DFT results

- Ti3Zr5N8 (space group Cmm2), Mo replacing Zr (MoZr) (site 1 of 4), 1 in 10: r2SCAN lattice parameter a 6.273 angstrom, lattice parameter b 8.913 angstrom, cell parameter along the c axis 6.309 angstrom, average distance from the impurity site to the 6 nearest atoms 2.228 angstrom, volumetric strain based on volume per atom -1.253 %
- Ca4Al6O13 (tetracalcium trialuminate) (space group I-43m), Se replacing O (SeO) (3-fold site), 1 in 26: HSE06 lattice parameter a 8.869 angstrom, average distance from the impurity site to the 2 nearest atoms 2.347 angstrom, volumetric strain based on volume per atom 2.340 %
- Sc2Ba2O5 (space group P4/mmm), Y replacing Ba (YBa) (8-fold site), 1 in 8: r2SCAN lattice parameter a 4.126 angstrom, cell parameter along the c axis 8.060 angstrom, average distance from the impurity site to the 8 nearest atoms 2.497 angstrom, volumetric strain based on volume per atom -3.272 %
- Ni3IrHf2Si4 (space group P-4m2), Al replacing Ni (AlNi) (8-fold site), 1 in 12: r2SCAN lattice parameter a 3.747 angstrom, cell parameter along the c axis 9.873 angstrom, average distance from the impurity site to the 8 nearest atoms 2.537 angstrom, volumetric strain based on volume per atom 0.811 %
- SnHfMg2O6 (space group R3): HSE06 lattice parameter a 5.247 angstrom, cell parameter along the c axis 14.14 angstrom
- chalcostibite copper antimony disulfide, Si replacing S (SiS) (3-fold site), 1 in 16: r2SCAN lattice parameter a 6.116 angstrom, lattice parameter b 3.753 angstrom, cell parameter along the c axis 14.60 angstrom, average distance from the impurity site to the 3 nearest atoms 2.433 angstrom, volumetric strain based on volume per atom -0.283 %
- In2AgPo3At (space group P1), Te replacing At (TeAt), 1 in 4: r2SCAN lattice parameter a 4.524 angstrom, lattice parameter b 7.936 angstrom, cell parameter along the c axis 8.129 angstrom, average distance from the impurity site to the 2 nearest atoms 2.693 angstrom, volumetric strain based on volume per atom -2.074 %
- RbLiSe (space group P4/nmm): PBEsol lattice parameter a 4.562 angstrom, cell parameter along the c axis 7.436 angstrom